Computed values

cubic CoSi2 (space group Fm-3m), one F atom captured by the Co monovacancy, fluorine with 2 Si in its first coordination shell; r²SCAN; shortest F-Si distance 1.85 Å; distance of F from the nearest ideal Co site (a vacated one) 1.00 Å